Relaxed structures from a DFT study of Hf on Al's site next to interstitial N in AlN (P63mc)

They can include metastable forms and reference structures, such as a clean host or a free molecule. Learned potentials proposed many of the starting structures, and made any amorphous part.

A periodic cell (Al149HfN151, charge +1, net moment 1 μB), relaxed in DD-r2SCAN (23.6% exact exchange):
301
Lattice="15.468 0 0 -7.734 13.3956 0 0 0 14.8518" pbc="T T T"
Al 0.001 1.788 0.002
Al 3.093 1.786 0
Al 6.186 1.786 0.002
Al 12.388 1.86 0.007
Al 1.549 4.457 0
Al 4.638 4.457 0
Al -0.009 7.121 -0.001
Al 3.093 7.125 0
Al 6.197 7.119 0
Al 4.684 9.742 0.006
Al 1.503 9.753 0.008
Al -6.17 12.504 0.002
Al -3.112 12.504 0.001
Al -0.066 12.493 -0.001
Al 6.256 12.497 0.003
N 3.309 13.126 1.675
N 3.049 11.821 1.774
N -0.004 1.777 1.894
N 3.096 1.779 1.891
N 6.199 1.774 1.894
N 9.261 1.864 1.898
N 12.43 1.918 1.901
N 1.55 4.45 1.89
N 4.641 4.448 1.89
N -1.521 4.497 1.889
N 7.718 4.481 1.89
N 10.828 4.491 1.897
N -0.008 7.111 1.89
N 3.095 7.11 1.889
N 6.197 7.109 1.891
N -3.092 7.152 1.892
N 9.278 7.151 1.891
N 1.493 9.698 1.895
N 4.691 9.704 1.892
N -4.641 9.828 1.89
N -1.55 9.819 1.894
N 7.737 9.818 1.893
N -6.186 12.502 1.893
N -3.095 12.503 1.893
N 0.018 12.485 1.895
N 6.175 12.483 1.896
Al 1.548 0.892 2.476
Al 4.642 0.892 2.477
Al 7.751 0.895 2.486
Al 13.908 0.903 2.481
Al 0.002 3.569 2.475
Al 3.095 3.563 2.476
Al 6.187 3.566 2.476
Al 9.258 3.639 2.486
Al 12.41 3.665 2.492
Al 1.543 6.231 2.476
Al 4.645 6.23 2.476
Al -1.548 6.259 2.484
Al 7.739 6.25 2.483
Al 10.826 6.274 2.479
Al -3.101 8.934 2.477
Al -0.043 8.866 2.491
Al 3.092 8.882 2.479
Al 6.229 8.868 2.49
Al 9.287 8.933 2.477
Al 1.407 11.421 2.544
Al 4.756 11.437 2.526
Al -4.641 11.61 2.479
Al -1.564 11.604 2.48
Al 7.75 11.603 2.481
Al 10.857 1.244 2.597
N 1.545 0.892 4.366
N 4.642 0.892 4.366
N 7.743 0.892 4.377
N 10.828 0.932 4.416
N 13.911 0.893 4.375
N -0.003 3.571 4.367
N 3.094 3.568 4.367
N 6.19 3.57 4.367
N 9.281 3.584 4.377
N 12.376 3.591 4.382
N 1.544 6.245 4.367
N 4.642 6.245 4.367
N -1.55 6.256 4.373
N 7.737 6.253 4.372
N 10.827 6.262 4.369
N -3.096 8.934 4.367
N -0.007 8.923 4.38
N 3.092 8.924 4.373
N 6.192 8.923 4.379
N 9.281 8.934 4.367
N -4.641 11.61 4.368
N -1.544 11.61 4.369
N 1.537 11.598 4.387
N 4.638 11.6 4.371
N 7.729 11.61 4.369
Al 0.002 1.787 4.95
Al 3.093 1.784 4.951
Al 6.184 1.786 4.951
Al 9.263 1.807 4.992
Al 12.394 1.811 4.993
Al -1.539 4.475 4.963
Al 1.548 4.459 4.952
Al 4.64 4.459 4.952
Al 7.728 4.471 4.96
Al 10.827 4.482 4.963
Al 0 7.136 4.962
Al 3.093 7.13 4.952
Al 6.187 7.135 4.96
Al 9.28 7.15 4.956
Al -3.095 7.15 4.957
Al -4.641 9.825 4.954
Al -1.552 9.822 4.958
Al 1.544 9.801 4.979
Al 4.639 9.804 4.972
Al 7.737 9.822 4.957
Al -6.187 12.504 4.952
Al -3.097 12.504 4.953
Al -0.009 12.506 4.972
Al 3.09 12.509 4.954
Al 6.189 12.506 4.964
N 0.001 1.786 6.839
N 3.093 1.784 6.841
N 6.185 1.786 6.84
N -1.543 4.468 6.847
N 1.547 4.462 6.841
N 4.64 4.462 6.841
N 7.731 4.467 6.845
N 10.826 4.472 6.847
N -3.094 7.147 6.845
N 0.002 7.142 6.847
N 3.093 7.139 6.84
N 6.185 7.141 6.845
N 9.279 7.147 6.844
N -4.641 9.825 6.842
N -1.549 9.824 6.844
N 7.735 9.823 6.843
N -6.189 12.503 6.84
N -3.094 12.503 6.841
N 3.093 12.506 6.846
N 9.278 1.791 6.87
N 12.376 1.792 6.87
N 1.547 9.823 6.861
N 4.639 9.825 6.857
N 0.002 12.502 6.858
N 6.181 12.501 6.852
Al 1.548 0.893 7.426
Al 4.638 0.893 7.426
Al 7.724 0.896 7.432
Al 10.827 0.893 7.445
Al 13.93 0.896 7.43
Al 0.002 3.571 7.428
Al 3.093 3.569 7.426
Al 6.184 3.572 7.428
Al 9.279 3.586 7.433
Al 12.375 3.587 7.433
Al 1.547 6.246 7.428
Al 4.639 6.246 7.427
Al -1.548 6.254 7.43
Al 7.734 6.253 7.428
Al 10.827 6.259 7.43
Al -3.097 8.932 7.429
Al -0.008 8.926 7.429
Al 3.093 8.919 7.429
Al 6.193 8.926 7.426
Al 9.282 8.932 7.429
Al -4.642 11.61 7.425
Al -1.554 11.607 7.428
Al 1.549 11.611 7.444
Al 4.636 11.611 7.443
Al 7.738 11.607 7.425
N 1.547 0.893 9.316
N 4.639 0.893 9.316
N 7.724 0.896 9.313
N 13.929 0.896 9.312
N 0.001 3.571 9.317
N 3.093 3.57 9.317
N 6.186 3.571 9.317
N 9.28 3.583 9.315
N 12.374 3.583 9.315
N 1.547 6.247 9.317
N 4.64 6.247 9.316
N -1.549 6.253 9.316
N 7.735 6.252 9.315
N 10.827 6.256 9.318
N -3.096 8.932 9.317
N -0.007 8.926 9.314
N 3.093 8.919 9.312
N 6.193 8.926 9.312
N 9.282 8.931 9.317
N -4.641 11.609 9.314
N -1.553 11.607 9.313
N 7.739 11.607 9.311
N 10.827 0.886 9.351
N 1.553 11.613 9.35
N 4.634 11.612 9.35
Al 0.006 1.789 9.904
Al 3.093 1.786 9.901
Al 6.18 1.789 9.904
Al 9.263 1.8 9.883
Al 12.391 1.8 9.883
Al -1.543 4.47 9.899
Al 1.548 4.462 9.902
Al 4.639 4.462 9.902
Al 7.729 4.469 9.899
Al 10.827 4.473 9.901
Al -3.094 7.147 9.901
Al -0.001 7.139 9.897
Al 3.093 7.134 9.902
Al 6.188 7.138 9.896
Al 9.28 7.146 9.9
Al -4.641 9.825 9.9
Al -1.551 9.822 9.9
Al 1.544 9.803 9.886
Al 4.643 9.801 9.885
Al 7.737 9.822 9.898
Al -6.183 12.504 9.898
Al -3.099 12.504 9.899
Al -0.019 12.51 9.887
Al 3.093 12.502 9.943
Al 6.206 12.51 9.886
N 0.003 1.787 11.796
N 3.093 1.785 11.792
N 6.182 1.787 11.796
N 9.252 1.81 11.762
N 12.4 1.809 11.762
N -1.539 4.471 11.786
N 1.548 4.461 11.792
N 4.638 4.461 11.792
N 7.726 4.47 11.787
N 10.827 4.47 11.79
N -3.094 7.146 11.79
N 0 7.134 11.784
N 3.093 7.135 11.794
N 6.187 7.133 11.784
N 9.28 7.146 11.79
N -4.641 9.825 11.791
N -1.549 9.824 11.791
N 1.541 9.791 11.769
N 4.646 9.788 11.768
N 7.735 9.823 11.79
N -6.181 12.505 11.787
N -3.101 12.505 11.788
N -0.03 12.513 11.77
N 6.217 12.513 11.77
N 3.095 12.499 11.926
Al 10.826 0.992 12.301
Al 1.464 11.561 12.307
Al 4.724 11.559 12.299
Al 1.549 0.893 12.376
Al 4.636 0.893 12.376
Al 7.728 0.899 12.37
Al 13.925 0.9 12.371
Al 0.001 3.574 12.376
Al 3.093 3.569 12.375
Al 6.185 3.574 12.376
Al 9.272 3.594 12.37
Al 12.383 3.594 12.37
Al 1.544 6.244 12.374
Al 4.642 6.244 12.374
Al -1.548 6.252 12.371
Al 7.735 6.252 12.372
Al 10.827 6.258 12.375
Al -3.097 8.93 12.375
Al -0.014 8.91 12.37
Al 3.092 8.916 12.369
Al 6.201 8.908 12.369
Al 9.284 8.929 12.374
Al -4.641 11.609 12.374
Al -1.568 11.608 12.373
Al 7.755 11.607 12.373
N 10.824 1.104 14.157
N 1.369 11.505 14.188
N 4.823 11.497 14.184
N 1.545 0.892 14.269
N 4.641 0.893 14.27
N 7.748 0.889 14.275
N 13.905 0.889 14.276
N -0.001 3.57 14.269
N 3.094 3.568 14.266
N 6.188 3.569 14.269
N 9.267 3.619 14.261
N 12.389 3.621 14.258
N 1.545 6.243 14.267
N 4.642 6.243 14.267
N -1.552 6.255 14.259
N 7.739 6.252 14.26
N 10.828 6.265 14.265
N -3.1 8.93 14.265
N -0.03 8.892 14.257
N 3.092 8.93 14.269
N 6.218 8.889 14.257
N 9.287 8.929 14.265
N -4.641 11.608 14.265
N -1.586 11.603 14.266
N 7.773 11.603 14.266
Hf 3.112 12.476 14.593
Al 9.266 1.857 14.849
Al 7.723 4.482 14.85
Al 10.829 4.488 14.847
Al -3.093 7.148 14.849
Al 9.281 7.147 14.849
Al -4.641 9.824 14.849
Al -1.558 9.813 14.848
Al 7.745 9.812 14.848
Al -1.535 4.485 14.85

A periodic cell (Al149HfN151), relaxed in DD-r2SCAN (23.6% exact exchange):
301
Lattice="15.468 0 0 -7.734 13.3956 0 0 0 14.8518" pbc="T T T"
Al 0.002 1.788 0.007
Al 3.092 1.789 0.002
Al 6.183 1.788 0.003
Al 9.259 1.852 -0.001
Al 12.394 1.852 0.02
Al -1.537 4.482 0.001
Al 1.549 4.463 0.003
Al 4.637 4.465 0.002
Al 7.722 4.482 0.001
Al -0.01 7.127 0.001
Al 3.093 7.141 0.007
Al 6.197 7.129 0.005
Al 1.499 9.773 0.02
Al 4.685 9.758 0.025
Al 7.749 9.814 -0.001
Al -6.17 12.501 0.005
Al -3.114 12.503 0.001
Al -0.068 12.488 -0.001
Al 6.265 12.496 0.025
N 2.926 11.749 1.785
N 3.662 13.023 1.785
N 0.008 1.785 1.894
N 3.097 1.787 1.892
N 6.192 1.783 1.895
N 9.27 1.824 1.894
N 12.448 1.932 1.899
N -1.522 4.497 1.89
N 1.552 4.461 1.892
N 4.641 4.461 1.892
N 7.726 4.471 1.892
N 10.826 4.483 1.896
N -3.095 7.144 1.894
N -0.016 7.105 1.89
N 3.098 7.137 1.894
N 6.204 7.116 1.894
N 9.283 7.141 1.891
N 1.457 9.686 1.899
N 4.722 9.741 1.896
N -4.637 9.822 1.891
N -1.563 9.815 1.896
N 7.765 9.805 1.892
N -6.155 12.501 1.894
N -3.103 12.506 1.892
N -0.038 12.492 1.894
N 6.299 12.473 1.896
Al 1.55 0.89 2.475
Al 4.64 0.894 2.477
Al 7.74 0.889 2.484
Al 13.913 0.879 2.465
Al 10.883 1.145 2.541
Al 0.003 3.571 2.475
Al 3.095 3.571 2.476
Al 6.185 3.571 2.477
Al 9.268 3.608 2.483
Al 12.408 3.655 2.495
Al 1.549 6.248 2.475
Al 4.644 6.249 2.475
Al 7.741 6.246 2.482
Al -1.55 6.253 2.486
Al 10.826 6.262 2.48
Al -3.104 8.926 2.48
Al -0.055 8.859 2.495
Al 3.102 8.943 2.465
Al 6.233 8.894 2.489
Al 9.295 8.921 2.479
Al 1.356 11.434 2.541
Al -4.633 11.605 2.482
Al -1.584 11.602 2.483
Al 4.698 11.576 2.45
Al 7.788 11.587 2.489
N 1.547 0.891 4.367
N 4.639 0.893 4.368
N 7.732 0.893 4.376
N 10.818 0.93 4.397
N 13.914 0.892 4.366
N -0.001 3.573 4.368
N 3.093 3.572 4.367
N 6.186 3.573 4.368
N 9.277 3.581 4.374
N 12.376 3.592 4.385
N -1.551 6.253 4.376
N 1.545 6.251 4.368
N 4.642 6.251 4.367
N 7.737 6.251 4.373
N 10.826 6.256 4.371
N -3.098 8.928 4.371
N -0.017 8.918 4.385
N 3.09 8.936 4.366
N 6.2 8.923 4.381
N 9.287 8.926 4.37
N -4.639 11.606 4.373
N -1.557 11.607 4.374
N 1.509 11.598 4.397
N 4.639 11.609 4.351
N 7.747 11.601 4.381
Al -0.002 1.784 4.942
Al 1.547 4.464 4.95
Al 3.094 7.146 4.942
Al 4.643 9.825 4.939
Al 3.088 12.505 4.922
Al 6.186 12.498 4.939
Al 3.091 1.787 4.95
Al 6.181 1.789 4.951
Al 9.266 1.8 4.975
Al 12.385 1.8 4.969
Al -1.54 4.471 4.963
Al 4.638 4.466 4.95
Al 7.728 4.469 4.957
Al 10.825 4.474 4.961
Al -3.096 7.145 4.958
Al -0.002 7.135 4.963
Al 6.188 7.14 4.956
Al 9.281 7.145 4.957
Al -4.641 9.822 4.957
Al -1.556 9.82 4.961
Al 1.539 9.806 4.969
Al 7.742 9.818 4.959
Al -6.184 12.503 4.956
Al -3.1 12.505 4.957
Al -0.019 12.507 4.975
N 0 1.787 6.835
N 3.092 1.787 6.841
N 6.181 1.789 6.841
N -1.544 4.467 6.849
N 1.547 4.465 6.841
N 4.638 4.465 6.841
N 7.729 4.466 6.845
N 10.824 4.469 6.848
N -3.095 7.145 6.847
N -0.001 7.141 6.849
N 3.092 7.143 6.835
N 6.185 7.141 6.844
N 9.28 7.144 6.846
N -4.642 9.824 6.846
N -1.552 9.824 6.848
N 4.64 9.827 6.839
N 7.737 9.821 6.846
N -6.186 12.505 6.844
N -3.097 12.505 6.845
N 3.088 12.505 6.83
N 6.183 12.501 6.839
N 9.274 1.791 6.86
N 12.373 1.79 6.856
N 1.543 9.822 6.856
N -0.008 12.505 6.86
Al 1.545 0.895 7.424
Al 4.636 0.895 7.427
Al 7.724 0.898 7.43
Al 10.825 0.89 7.429
Al 13.925 0.893 7.418
Al 0.002 3.571 7.426
Al 3.092 3.572 7.426
Al 6.182 3.574 7.427
Al 9.277 3.58 7.43
Al 12.374 3.579 7.427
Al 1.549 6.25 7.426
Al -1.548 6.252 7.43
Al 4.637 6.251 7.424
Al 7.732 6.253 7.427
Al 10.826 6.254 7.431
Al -3.098 8.93 7.431
Al -0.007 8.927 7.427
Al 3.096 8.926 7.418
Al 6.187 8.93 7.418
Al 9.281 8.93 7.429
Al -4.643 11.61 7.427
Al -1.556 11.608 7.43
Al 1.548 11.612 7.429
Al 4.634 11.613 7.422
Al 7.734 11.609 7.418
N 1.546 0.895 9.315
N 4.637 0.895 9.317
N 7.724 0.898 9.313
N 10.825 0.888 9.334
N 13.926 0.896 9.306
N 0.001 3.572 9.316
N 3.092 3.572 9.317
N 6.183 3.573 9.317
N 9.278 3.58 9.315
N 12.373 3.579 9.313
N 1.547 6.25 9.316
N -1.549 6.252 9.317
N 4.638 6.25 9.315
N 7.733 6.252 9.315
N 10.826 6.253 9.318
N -3.097 8.93 9.318
N -0.007 8.927 9.313
N 3.093 8.924 9.306
N 6.189 8.928 9.307
N 9.281 8.93 9.317
N -4.642 11.609 9.315
N -1.556 11.607 9.315
N 1.549 11.614 9.334
N 4.633 11.613 9.331
N 7.736 11.608 9.307
Al 0.002 1.787 9.902
Al 3.091 1.787 9.902
Al 6.18 1.79 9.904
Al 9.267 1.796 9.886
Al 12.385 1.794 9.884
Al -1.545 4.467 9.898
Al 1.546 4.465 9.902
Al 4.637 4.466 9.902
Al 7.729 4.469 9.9
Al 10.826 4.469 9.9
Al -3.095 7.145 9.901
Al -0.001 7.141 9.898
Al 3.093 7.141 9.902
Al 6.185 7.143 9.895
Al 9.279 7.145 9.901
Al -4.642 9.824 9.901
Al -1.551 9.822 9.9
Al 1.545 9.809 9.884
Al 4.64 9.81 9.883
Al 7.734 9.823 9.894
Al -6.187 12.504 9.895
Al -3.1 12.504 9.9
Al -0.016 12.509 9.886
Al 3.092 12.503 9.93
Al 6.198 12.508 9.883
N 0.001 1.787 11.794
N 3.091 1.788 11.792
N 6.181 1.789 11.795
N 9.257 1.805 11.768
N 12.393 1.802 11.766
N -1.541 4.469 11.784
N 1.547 4.465 11.792
N 4.637 4.466 11.792
N 7.726 4.47 11.787
N 10.826 4.468 11.789
N -3.095 7.144 11.789
N -0.001 7.136 11.784
N 3.093 7.142 11.794
N 6.186 7.137 11.783
N 9.28 7.144 11.789
N -4.641 9.824 11.789
N -1.55 9.823 11.789
N 1.542 9.798 11.766
N 4.644 9.799 11.768
N 7.735 9.822 11.784
N -6.182 12.506 11.783
N -3.102 12.506 11.787
N -0.028 12.513 11.768
N 6.21 12.511 11.768
N 3.093 12.502 11.886
Al 10.825 0.968 12.325
Al 1.48 11.573 12.325
Al 4.703 11.573 12.319
Al 1.547 0.893 12.377
Al 4.635 0.894 12.377
Al 7.727 0.896 12.371
Al 13.923 0.895 12.376
Al 0 3.574 12.377
Al 3.092 3.573 12.377
Al 6.183 3.575 12.377
Al 9.273 3.589 12.372
Al 12.381 3.587 12.372
Al 1.545 6.249 12.377
Al -1.548 6.251 12.372
Al 4.64 6.251 12.377
Al 7.733 6.253 12.373
Al 10.827 6.254 12.376
Al -3.097 8.929 12.376
Al -0.01 8.916 12.372
Al 3.092 8.927 12.376
Al 6.197 8.917 12.37
Al 9.282 8.929 12.374
Al -4.643 11.609 12.373
Al -1.566 11.608 12.372
Al 7.75 11.607 12.37
N 10.82 1.095 14.187
N 1.368 11.514 14.187
N 4.809 11.512 14.198
N 1.547 0.892 14.269
N 4.638 0.894 14.269
N 7.738 0.89 14.273
N 13.912 0.889 14.275
N 0.001 3.573 14.269
N 3.093 3.572 14.267
N 6.185 3.573 14.269
N 9.265 3.616 14.262
N 12.389 3.616 14.255
N 1.546 6.249 14.269
N -1.551 6.253 14.258
N 4.641 6.251 14.269
N 7.737 6.253 14.262
N 10.828 6.26 14.265
N -3.101 8.925 14.265
N -0.031 8.894 14.255
N 3.092 8.939 14.274
N 6.218 8.896 14.255
N 9.29 8.925 14.262
N -4.64 11.605 14.262
N -1.593 11.601 14.262
N 7.779 11.599 14.255
Hf 3.119 12.488 14.731
Al 10.831 4.48 14.849
Al 9.282 7.144 14.85
Al -4.641 9.822 14.85
Al -1.559 9.812 14.849
Al -3.094 7.144 14.85

A periodic cell (Al149HfN151, charge -2), relaxed in DD-r2SCAN (23.6% exact exchange):
301
Lattice="15.468 0 0 -7.734 13.3956 0 0 0 14.8518" pbc="T T T"
Al 0.003 1.784 0.002
Al 9.277 1.784 0.013
Al 12.375 1.784 0.015
Al -1.541 4.462 0.008
Al 0.005 7.14 0.008
Al 3.097 7.142 0.001
Al 1.548 9.823 0.015
Al 4.635 9.824 0.014
Al -0.001 12.505 0.013
Al 3.091 12.503 0.012
Al 6.184 12.506 0.014
N 0 1.785 1.89
N 3.093 1.786 1.885
N 6.185 1.787 1.889
N 9.279 1.785 1.9
N 12.373 1.785 1.9
N -1.544 4.462 1.893
N 1.549 4.463 1.888
N 4.64 4.464 1.885
N 7.73 4.462 1.877
N 10.826 4.464 1.878
N -3.091 7.142 1.86
N 0.004 7.143 1.893
N 3.094 7.144 1.89
N 6.182 7.144 1.877
N 9.277 7.144 1.858
N -4.642 9.826 1.858
N -1.547 9.824 1.878
N 1.546 9.825 1.9
N 4.635 9.826 1.899
N 7.728 9.827 1.862
N -6.191 12.506 1.877
N -3.094 12.506 1.877
N 0 12.503 1.9
N 3.091 12.504 1.899
N 6.182 12.505 1.899
Al 9.276 8.933 2.445
Al 1.548 0.889 2.473
Al 4.639 0.89 2.474
Al 7.731 0.894 2.483
Al 10.825 0.894 2.486
Al 13.921 0.894 2.484
Al 0.002 3.57 2.476
Al 3.096 3.57 2.475
Al 6.188 3.573 2.474
Al 9.281 3.579 2.475
Al 12.367 3.577 2.478
Al 1.549 6.249 2.476
Al -1.552 6.253 2.469
Al 4.643 6.251 2.473
Al 7.732 6.252 2.453
Al 10.827 6.257 2.458
Al -3.099 8.927 2.458
Al -0.008 8.933 2.478
Al 3.092 8.929 2.484
Al 6.193 8.932 2.47
Al -4.643 11.61 2.453
Al -1.553 11.605 2.474
Al 1.544 11.61 2.486
Al 4.638 11.61 2.485
Al 7.735 11.603 2.47
N 7.715 6.242 4.326
N 10.829 6.259 4.338
N -3.1 8.924 4.338
N 9.274 8.934 4.315
N -4.643 11.63 4.326
N 1.546 0.895 4.36
N 4.641 0.895 4.361
N 7.732 0.894 4.369
N 10.825 0.893 4.37
N 13.919 0.895 4.37
N 0.006 3.567 4.362
N 3.095 3.57 4.364
N 6.185 3.57 4.362
N 9.281 3.578 4.361
N 12.367 3.575 4.363
N -1.537 6.245 4.352
N 1.553 6.248 4.362
N 4.638 6.25 4.36
N -0.007 8.934 4.363
N 3.09 8.93 4.37
N 6.189 8.933 4.358
N -1.552 11.606 4.361
N 1.545 11.611 4.37
N 4.636 11.611 4.369
N 7.732 11.606 4.358
Al -1.549 4.458 4.94
Al 7.735 4.472 4.949
Al 0.004 7.149 4.94
Al 6.19 7.148 4.946
Al 9.265 7.149 4.919
Al -4.653 9.833 4.919
Al -6.189 12.497 4.946
Al -3.099 12.497 4.949
Al 0.002 1.782 4.952
Al 3.094 1.782 4.951
Al 6.185 1.787 4.954
Al 9.28 1.795 4.955
Al 12.37 1.793 4.957
Al 1.548 4.464 4.951
Al 4.643 4.466 4.951
Al 10.823 4.492 4.975
Al -3.092 7.143 4.963
Al 3.097 7.144 4.953
Al -1.573 9.813 4.975
Al 1.538 9.823 4.957
Al 4.646 9.822 4.954
Al 7.752 9.812 4.977
Al -0.009 12.498 4.955
Al 3.091 12.504 4.959
Al 6.19 12.497 4.954
N 9.192 7.122 6.747
N -4.666 9.911 6.747
N 0.002 1.78 6.84
N 3.094 1.785 6.841
N 6.184 1.787 6.843
N 9.28 1.787 6.839
N 12.369 1.789 6.843
N -1.532 4.43 6.824
N 1.552 4.461 6.842
N 4.64 4.465 6.841
N 7.724 4.454 6.837
N 10.821 4.493 6.847
N -3.022 7.103 6.827
N 0.037 7.148 6.824
N 3.099 7.144 6.84
N 6.164 7.15 6.832
N -1.574 9.814 6.847
N 1.54 9.825 6.843
N 4.635 9.828 6.839
N 7.744 9.817 6.849
N -6.204 12.519 6.832
N -3.089 12.516 6.837
N -0.002 12.502 6.839
N 3.089 12.505 6.847
N 6.18 12.504 6.839
Al 1.545 0.887 7.429
Al 4.642 0.889 7.43
Al 7.734 0.893 7.422
Al 10.824 0.898 7.428
Al 13.918 0.893 7.421
Al 0.008 3.558 7.425
Al 3.1 3.568 7.427
Al 6.191 3.571 7.43
Al 9.292 3.588 7.432
Al 12.355 3.593 7.428
Al -1.496 6.221 7.361
Al 1.562 6.251 7.425
Al 4.644 6.255 7.429
Al 7.719 6.255 7.405
Al -0.029 8.936 7.428
Al 3.091 8.933 7.421
Al 6.203 8.94 7.433
Al -4.651 11.62 7.405
Al -1.556 11.59 7.433
Al 1.54 11.609 7.428
Al 4.639 11.61 7.427
Al 7.733 11.59 7.433
Al 10.764 6.384 7.527
Al -3.241 8.918 7.527
Al 9.373 8.876 7.568
N 10.793 8.057 8.588
N 1.554 0.882 9.32
N 4.642 0.886 9.321
N 7.73 0.894 9.312
N 10.826 0.884 9.326
N 13.922 0.9 9.314
N 0.03 3.541 9.318
N 9.246 3.486 9.323
N 12.408 3.51 9.326
N 3.107 3.564 9.318
N 6.193 3.573 9.321
N -1.406 6.169 9.25
N 1.588 6.24 9.318
N 4.652 6.249 9.32
N 7.736 6.268 9.292
N 0.07 8.931 9.326
N 3.087 8.926 9.314
N 6.094 8.948 9.323
N -4.654 11.598 9.292
N 1.554 11.614 9.326
N 4.624 11.619 9.325
N -1.49 11.681 9.323
N 7.671 11.68 9.323
N 10.725 5.907 9.404
N -2.847 9.19 9.404
N 8.977 9.105 9.464
Hf -3.16 7.182 9.758
Al 9.358 7.245 9.768
Al -4.689 9.705 9.768
Al 9.262 1.749 9.91
Al 0.011 1.765 9.901
Al 3.098 1.774 9.896
Al 6.187 1.785 9.897
Al 12.386 1.756 9.908
Al -1.519 4.417 9.893
Al 1.562 4.456 9.896
Al 4.653 4.467 9.896
Al 7.76 4.486 9.884
Al 0.055 7.144 9.893
Al 3.117 7.144 9.901
Al 6.21 7.166 9.888
Al 1.578 9.827 9.907
Al 4.596 9.832 9.908
Al -6.195 12.472 9.888
Al -3.099 12.468 9.884
Al 0.022 12.536 9.91
Al 3.09 12.504 9.91
Al 6.157 12.535 9.909
Al 10.813 4.261 9.971
Al -1.378 9.937 9.971
Al 7.546 9.931 9.976
N 9.292 7.15 11.749
N -4.64 9.81 11.749
N 0 1.78 11.797
N 3.094 1.784 11.79
N 6.189 1.784 11.793
N 9.277 1.769 11.805
N 12.376 1.773 11.804
N -1.541 4.457 11.792
N 1.552 4.461 11.792
N 4.642 4.464 11.79
N 7.74 4.464 11.787
N 0.01 7.143 11.792
N 3.098 7.146 11.797
N 6.185 7.153 11.789
N 1.558 9.827 11.804
N 4.616 9.832 11.804
N -6.196 12.499 11.789
N -3.09 12.497 11.787
N 0.012 12.513 11.805
N 3.09 12.504 11.805
N 6.167 12.518 11.804
N 10.83 4.396 11.856
N -3.093 7.143 11.856
N -1.487 9.855 11.856
N 7.656 9.868 11.863
Al 10.799 6.227 12.348
Al 7.753 6.267 12.334
Al 9.258 8.943 12.287
Al -3.087 8.967 12.348
Al -4.645 11.584 12.334
Al 1.551 0.884 12.369
Al 4.64 0.885 12.365
Al 7.731 0.894 12.389
Al 10.826 0.891 12.389
Al 13.92 0.895 12.39
Al 0.008 3.566 12.375
Al 3.1 3.568 12.371
Al 6.193 3.576 12.365
Al 9.266 3.553 12.396
Al 12.388 3.553 12.401
Al -1.533 6.243 12.386
Al 1.555 6.247 12.375
Al 4.65 6.251 12.369
Al 0.022 8.927 12.401
Al 3.091 8.929 12.389
Al 6.157 8.931 12.398
Al -1.538 11.631 12.396
Al 1.548 11.611 12.389
Al 4.634 11.613 12.389
Al 7.717 11.635 12.398
N 7.731 6.251 14.242
N 9.272 8.935 14.224
N -4.642 11.611 14.243
N 1.548 0.896 14.262
N 4.64 0.894 14.259
N 7.732 0.893 14.278
N 10.827 0.893 14.281
N 13.92 0.896 14.279
N 0.005 3.57 14.268
N 3.095 3.571 14.263
N 6.185 3.571 14.259
N 9.271 3.562 14.281
N 12.386 3.565 14.285
N -1.536 6.244 14.271
N 1.551 6.248 14.267
N 4.638 6.248 14.262
N 10.821 6.242 14.251
N -3.089 8.94 14.251
N 0.011 8.923 14.286
N 3.09 8.929 14.279
N 6.166 8.926 14.281
N -1.543 11.622 14.281
N 1.546 11.609 14.281
N 4.636 11.611 14.281
N 7.726 11.629 14.281
Al 3.095 1.784 14.846
Al 1.551 4.462 14.85
Al 4.642 4.464 14.846
Al 7.731 4.471 14.841
Al 10.825 4.464 14.84
Al -3.099 7.147 14.817
Al 6.188 7.141 14.841
Al 9.279 7.153 14.816
Al -4.649 9.82 14.816
Al -1.548 9.825 14.84
Al 7.732 9.824 14.82
Al -6.184 12.502 14.841
Al -3.101 12.502 14.841
Al 6.184 1.787 14.85
